Computed values

We ran r2SCAN meta-GGA on Al4Zr2C5 (R-3m, No. 166) and found that its formation energy from the elements is -0.5 eV atom⁻¹. We ran r2SCAN meta-GGA on TaAlCd2O6 (P21/c, No. 14) and found that its formation energy from the elements is -2.4 eV atom⁻¹. When CuBaSeCl (P4/nmm, No. 129) is calculated with r2SCAN meta-GGA, the formation energy from the elements is -1.6 eV atom⁻¹. We ran r2SCAN+rVV10 on Bi8Mo7Se14S12 (P1) and found that its formation energy from the elements is -0.7 eV atom⁻¹. We ran r2SCANh on TiBiNaO4 (P21/c, No. 14) and found that its formation energy from the elements is -2.3 eV atom⁻¹. We ran HSE06+D3 on calcium indium sulfide (R-3m, No. 166) and found that its formation energy from the elements is -1.2 eV atom⁻¹. We ran r2SCAN meta-GGA on InMg3Te4 (R-3m, No. 166) and found that its formation energy from the elements is -0.8 eV atom⁻¹. When Al7Ta4Sc2 (R-3m, No. 166) is calculated with r2SCAN meta-GGA, the formation energy from the elements is -0.4 eV atom⁻¹. When Li2CuGe (P63/mmc) is calculated with rev-vdW-DF2, the formation energy from the elements is -0.3 eV atom⁻¹. We ran r2SCAN meta-GGA on ScNaTe2 (R-3m, No. 166) and found that its formation energy from the elements is -1.4 eV atom⁻¹. When Zn2SbI (I-42d, No. 122) is calculated with r2SCAN+rVV10, the formation energy from the elements is -0.2 eV atom⁻¹. When SrTa2O6 (P-31m) is calculated with r2SCANh, the formation energy from the elements is -3.3 eV atom⁻¹. When Y5Gd3O12 (P1, No. 1) is calculated with r2SCAN meta-GGA, the formation energy from the elements is -3.8 eV atom⁻¹. We ran r2SCAN meta-GGA on MnAl (C2/m) and found that its formation energy from the elements is -0.3 eV atom⁻¹. In the lab, MnAl (phase not stated) shows a formation enthalpy of -43.4 kJ/mol. When NbSeS (P321, No. 150) is calculated with r2SCAN+rVV10, the formation energy from the elements is -1.1 eV atom⁻¹. When Mo9VAs8 (P4/m, No. 83) is calculated with DFT (PBEsol), the formation energy from the elements is -0.4 eV atom⁻¹. When Hf13C8N3S3 (P3m1, No. 156) is calculated with r2SCAN meta-GGA, the formation energy from the elements is -1.4 eV atom⁻¹. When FeO (C2/m) is calculated with r2SCAN meta-GGA, the formation energy from the elements is -1.3 eV atom⁻¹. Experiment gives FeO (wustite, Fm-3m) a formation enthalpy of -272 kJ/mol, or -1.4098 eV/atom (298 K). We ran HSE06 hybrid DFT on Nd8C3N12 (P21/m, No. 11) and found that its formation energy from the elements is -1.1 eV atom⁻¹. We ran r2SCAN meta-GGA on Al3NbO12P2 (P-1, No. 2) and found that its formation energy from the elements is -2.9 eV atom⁻¹. When Hf3ScCaN5 (C2/m, No. 12) is calculated with DFT (PBEsol), the formation energy from the elements is -1.9 eV atom⁻¹. When Sn3HfMg2I14 (P1, No. 1) is calculated with HSE06 hybrid DFT, the formation energy from the elements is -0.9 eV atom⁻¹. We ran r2SCAN meta-GGA on Ti7Gd8O24 (P-1, No. 2) and found that its formation energy from the elements is -3.5 eV atom⁻¹. We ran r2SCAN meta-GGA on IrNi4La (Cmmm, No. 65) and found that its formation energy from the elements is -0.3 eV atom⁻¹. We ran r2SCAN meta-GGA on ordered ScGa0.5Al0.5Te3 (Pmn21, No. 31) and found that its formation energy from the elements is -1.0 eV atom⁻¹. When ZnIn2SiN4 (Pmn21) is calculated with r2SCAN meta-GGA, the formation energy from the elements is -0.5 eV atom⁻¹. When Mo3AgO10 (P2/c, No. 13) is calculated with r2SCAN+U, the formation energy from the elements is -1.6 eV atom⁻¹. When NiCo3Si8 (Pm-3m, No. 221) is calculated with DFT-LDA, the formation energy from the elements is -0.6 eV atom⁻¹. When Ta16PtCa7O48 (I4/mmm, No. 139) is calculated with r2SCANh, the formation energy from the elements is -3.1 eV atom⁻¹. We ran r2SCAN+rVV10 on InCaP12ON21 (P21/m, No. 11) and found that its formation energy from the elements is -0.7 eV atom⁻¹. When hexagonal NiMg2 is calculated with r2SCAN meta-GGA, the formation energy from the elements is -0.1 eV atom⁻¹. In the lab, it shows a formation enthalpy of -12.4 kcal/mol (hexagonal, 298 K). When CdTi4As6O24 (P21/c, No. 14) is calculated with r2SCAN meta-GGA, the formation energy from the elements is -2.0 eV atom⁻¹.